Computed values

Compound & Space group & System & measured & Method & Remark & Work function [eV] \\
\hline
aurostibite (gold diantimonide) & - & (001) surface, film 10.0 angstroms in thickness & - & r2SCAN+rVV10 & - & 4.4 \\
Ge$_2$SiC & P3m1 & (11-20) surface, film 5.3 angstroms in thickness & - & r2SCAN+rVV10 & - & 5.2 \\
As$_2$Se$_3$ (arsenic(III) selenide) & - & Sb at the Se position (site 3 of 3) in a sheet, 1/18 substitution & - & GGA-PBE & doubtful & 5.0 \\
ordered Ta$_{0.5}$Nb$_{0.5}$P & Imm2 & (100) surface, film 8.3 angstroms in thickness & - & GGA-PBE & - & 4.6 \\
Cu$_3$SnO$_4$ & - & isolated sheet & - & GGA-PBEsol & doubtful & 4.8 \\
NiTe & - & (11-20) film, about 8 Å thick, with S for the outermost Te & - & GGA-PBE & - & 5.1 \\
Al (aluminium) & - & (110)-oriented slab, approx. thickness 7 Å, Fe instead of the outermost Al & - & GGA-PBEsol & - & 4.9 \\
ordered Hf$_{0.5}$Zr$_{0.5}$C & R-3m & (11-20) surface, film 8.3 angstroms in thickness & - & LDA & - & 3.6 \\
IrPdGe & P4/nmm & (100) surface, film 9.7 angstroms in thickness & - & GGA-PBE & - & 4.9 \\
Heusler TiFe$_2$Sn & Fm-3m & (110) surface, film 8.4 angstroms in thickness & - & r²SCAN & doubtful & 4.4 \\
Ta$_2$GaC & - & (10-10)-oriented slab, ~8 Å thick, indexed on the ordered crystal's axes & - & GGA-PBE & - & 4.3 \\
VMoN2 & P-3m1 & (10-10) surface, 4.8 Å film & - & r²SCAN & - & 4.5 \\
ZrP$_2$ (zirconium diphosphide) & Pnma & (010) surface, film 3.5 angstroms in thickness & - & GGA-PBEsol & - & 4.5 \\
CrB$_4$ (chromium tetraboride) & Immm & (110) surface, film 9.7 angstroms in thickness & - & r²SCAN & - & 5.3 \\
fcc indium metal & - & (001) surface, film 7.2 angstroms in thickness & In (I4/mmm): work function = 4.16 eV & GGA-PBEsol & - & 4.1 \\
TiSSe & - & Br substituting for Se in a sheet, 14.3% Br & - & GGA-PBEsol & doubtful & 5.2 \\
rock-salt YBi & Fm-3m & (001) surface, 19.0 Å film & - & r2SCAN+rVV10 & - & 4.1 \\
ZrTa & Cmmm & (010) surface, 14.3 Å film & - & GGA-PBE & - & 4.0 \\
Ni$_2$In$_3$ & P-3m1 & (0001) surface, film 5.4 angstroms in thickness & - & GGA-PBE & - & 4.3 \\
MgIn$_2$ & - & (010)-oriented slab, ~9 Å thick ({001} of the parent tetragonal lattice), outermost In replaced by Ga & - & LDA & - & 4.0 \\
W$_2$Ga$_5$ & P4/mbm & (100) surface, film 13.6 angstroms in thickness & - & GGA-PBE & - & 4.6 \\
SrScSi4 & I-4m2 & (100) surface, 4.2 Å film & - & GGA-PBEsol & - & 3.7 \\
Sc$_3$In$_2$GaN$_6$ & C2/m & (010) surface, film 4.8 angstroms in thickness & - & GGA-PBEsol & - & 3.7 \\
TiSiGe & F222 & (110) surface, film 8.4 angstroms in thickness & - & PW91 & - & 4.0 \\
ordered MoSi$_{0.5}$Ge$_{0.5}$ & P2$_1$ & (100) surface, film 4.9 angstroms in thickness & - & GGA-PBE & - & 4.2 \\
Pt$_3$Hg & Pm-3m & (111) surface, film 11.5 angstroms in thickness & - & r²SCAN & - & 5.2 \\
FePtNi$_2$ & Pmmm & (110) surface, film 8.4 angstroms in thickness & - & LDA & - & 5.4 \\
LiAuSn & P6$_3$/mmc & (11-20) surface, film 9.5 angstroms in thickness & - & GGA-PBE & - & 4.3 \\
RhCo$_2$ & P-3m1 & (10-10) surface, film 4.5 angstroms in thickness & - & GGA-PBEsol & - & 4.5 \\
Li2Ga & - & (010) film, about 9 Å thick, with Zn for the outermost Li & - & GGA-PBEsol & - & 4.2 \\
beta-brass (CuZn) & Pm-3m & (110) surface, 10.3 Å film & - & optB88-vdW & - & 4.5 \\
bcc elemental chromium & - & (111) surface, film 4.9 angstroms in thickness & Cr (Im-3m): work function = 4.5 eV (in vacuum) & AM05 & - & 3.7 \\